{"compound": "monoclinic HfNbS2Te2", "space_group": "P2/m", "system": "2D sheet, 1 layer", "method": "r²SCAN", "remark": "doubtful: it includes the strain energy of another functional's geometry", "energy of formation [eV/atom]": -1.08}
{"compound": "tetragonal Br2CsF2Rb", "space_group": "I4mm", "method": "HISS", "computed band gap [eV]": 4.47}
{"compound": "trigonal MgSb2Zr(10-10) slab", "space_group": "P-3m1", "system": "3.5 Å film", "method": "HSE", "computed band gap [eV]": 0.00}
{"compound": "rhombohedral C2TaZr", "space_group": "R-3m", "system": "neutral vacant C site (Va_{C}) (next to 6 Ta), 32-atom cell", "method": "r²SCAN", "mean outward shift of the defect site's first shell of neighbours [Å]": 0.056, "largest shift of a host atom [Å]": 0.060}
{"compound": "orthorhombic Ir4La3P4", "space_group": "Immm", "system": "neutral interstitial La (La_{i}), 33-atom cell", "method": "HSE", "density of states within about 0.4 eV of the Fermi level [states/eV per atom]": 0.292}
{"compound": "tetragonal Cu3Pt4W(100) slab", "space_group": "I4/mmm", "system": "7.8 Å film", "method": "PET-OMat-S (machine-learned potential)", "surface energy [J/m2]": 1.97}
{"compound": "monoclinic AcCFN2(010) slab", "space_group": "P21/m", "system": "10.3 Å film", "method": "HISS", "computed smallest direct gap [eV]": 4.929}
{"compound": "1T-VS2", "space_group": "P-3m1", "method": "r²SCAN+D3(BJ)", "lattice constant a [Å]": 3.246, "lattice constant c [Å]": 5.701, "measured": "a = 3.221, c = 5.755 Å (octahedral coordination)"}
{"compound": "tetragonal Al2MgPt5", "space_group": "I4/mmm", "method": "MACE-MPA-0 (machine-learned potential)", "bulk modulus [GPa]": 172}
{"compound": "MgHg3ZnTe5", "space_group": "Cm", "system": "I substituting for Te (site 3 of 5), 1 in 15", "method": "GGA-PBEsol", "remark": "doubtful: it relaxed to a cell whose proportions differ from the given one's by over 8%", "substitution energy [eV]": 0.35}
{"compound": "ZnTe", "space_group": "P42/mnm", "system": "(100) surface, 7.4 Å film", "method": "vdW-DF2", "remark": "doubtful: it includes the strain energy of another functional's geometry", "surface energy [J/m2]": 0.26, "measured": "ZnTe (F-43m): surface energy 0.56 J/m² ((110) face, fracture energy, fracture experiments)"}
{"compound": "orthorhombic NbS2Se6W3", "space_group": "Imm2", "system": "Al-for-W substitution (Al_{W}) (next to 6 Se), 1 in 6", "method": "r²SCAN+D3(BJ)", "density of states within about 0.4 eV of the Fermi level [states/eV per atom]": 0.496}
{"compound": "trigonal Al3Ga5SSe7", "space_group": "P3m1", "system": "P-for-Se substitution (P_{Se}) (site 3 of 7), 3.57% P", "method": "r²SCAN+D3(BJ)", "net spin moment of the cell [μB]": 1, "largest spin moment on one atom [μB]": 0.286}
{"compound": "tetragonal Ga2Se2Te", "space_group": "I41md", "system": "Sb-for-Se substitution (Sb_{Se}), 1 in 12", "method": "MACE-MPA-0 (machine-learned potential)", "substitution energy [eV]": 1.62}
{"compound": "ZnAlPS", "space_group": "R3m", "system": "(11-20) surface, 5.7 Å film", "method": "r²SCAN+D3(BJ)-ATM", "electron affinity [eV]": 4.36}
{"compound": "tetragonal CuNi4P3Y2", "space_group": "P-4m2", "system": "neutral vacant Y site (Va_{Y}), 40-atom cell", "method": "r²SCAN+rVV10", "density of states within about 0.4 eV of the Fermi level [states/eV per atom]": 0.518}
{"compound": "tetragonal OTeZr", "space_group": "P4/nmm", "system": "2D sheet, 2 layers", "method": "DFT-LDA", "electron affinity [eV]": 4.79}
{"compound": "tetragonal Cd2Hg2MgSe5(100) slab", "space_group": "I-4m2", "system": "8.6 Å film", "method": "HSE", "computed smallest direct gap [eV]": 1.759}
{"compound": "orthorhombic HfO8RuW2", "space_group": "Cmm2", "method": "PBEsol+DMFT", "largest lasting moment of a d shell in the paramagnet [μB]": 0.055, "largest instantaneous moment of a d shell [μB]": 1.277, "mass enhancement of the quasiparticles": 1.025}
{"compound": "tetragonal Au3La2RhZn4", "space_group": "P-4m2", "system": "neutral antisite Rh on the Au sublattice (Rh_{Au}) (5-fold site), 30-atom cell", "method": "r²SCAN", "density of states within about 0.4 eV of the Fermi level [states/eV per atom]": 0.565}
{"compound": "Hf3TiP4", "space_group": "P3m1", "method": "GGA-PBEsol", "elastic constant C33 [GPa]": 270.8, "elastic constant C44 [GPa]": 145.8, "Poisson's ratio (Hill average)": 0.248, "longitudinal speed of sound in a polycrystal [km/s]": 5.637, "transverse speed of sound in a polycrystal [km/s]": 3.265, "elastic Debye temperature [K]": 420.4}
{"compound": "orthorhombic NiSiW(001) slab", "space_group": "Pnma", "system": "13.9 Å film", "method": "BEEF-vdW", "remark": "doubtful: it includes the strain energy of another functional's geometry", "surface energy [J/m2]": 2.69}
{"compound": "orthorhombic MoPd6Ti", "space_group": "Pmm2", "system": "neutral vacant Mo site (Va_{Mo}), 32-atom cell, from the pure elements", "method": "r²SCAN", "defect formation energy [eV]": 1.21}
{"compound": "hexagonal AuPSr(11-20) slab", "space_group": "P63/mmc", "system": "4.3 Å film", "method": "LAK", "ionization energy [eV]": 3.65}
{"compound": "monoclinic Au4CaIn2Mg", "space_group": "C2/m", "method": "r²SCAN", "density of states within about 0.4 eV of the Fermi level [states/eV per atom]": 0.320}
{"compound": "triclinic Al2As3Ga6N5", "space_group": "P1", "system": "neutral interstitial As (As_{i}), 32-atom cell", "method": "r²SCAN", "largest shift of a host atom [Å]": 1.471}
{"compound": "hexagonal GaHfNi(10-10) slab", "space_group": "P-62m", "system": "11.8 Å film", "method": "r²SCAN+SOC", "computed band gap [eV]": 0.00}
{"compound": "simple cubic Po(111) slab", "system": "11.4 Å film", "method": "r²SCAN", "remark": "doubtful", "work function [eV]": 5.25}
{"compound": "rhombohedral CuGa4Ni2Y(11-20) slab", "space_group": "R-3m", "system": "8.1 Å film", "method": "GGA-PBEsol", "surface energy [J/m2]": 1.33}
{"compound": "monoclinic IrNi3Ru4", "space_group": "P2/m", "method": "PET-OMat-S (machine-learned potential)", "volume [Å³/atom]": 12.9}
{"compound": "monoclinic Ca2GeSnTe4", "space_group": "P2/m", "system": "Pb-for-Sn substitution (Pb_{Sn}), 1 in 4", "method": "HSE", "computed widest gap near the Fermi level [eV]": 1.650, "computed gap between filled and empty levels [eV]": 1.650}
{"compound": "monoclinic Pt3S2Se3Te", "space_group": "Cm", "system": "2D sheet, 3 layers", "method": "DFT-LDA", "remark": "doubtful", "ionization energy [eV]": 4.85}